{"formula": "trigonal Li₃H₂F", "sg": "P-3m1", "xc": "GGA-PBEsol", "softest optical mode frequency at q = 0 (negative if unstable) [1/cm]": 203.2, "mean high-frequency relative permittivity": 3.307, "mean long-wavelength refractive index": 1.818, "Δn (n_e − n_o)": -0.106}
{"formula": "orthorhombic Ga₂SeTe₂", "sg": "Imm2", "case": "at 2 GPa", "xc": "r2SCAN meta-GGA", "softest optical mode frequency at q = 0 (negative if unstable) [1/cm]": 51.54, "average κ_L at 300 K [W/(m K)]": 5.027, "mean phonon thermal conductivity κ_ph at 300 K, excluding phonon-isotope scattering [W/(m K)]": 5.147}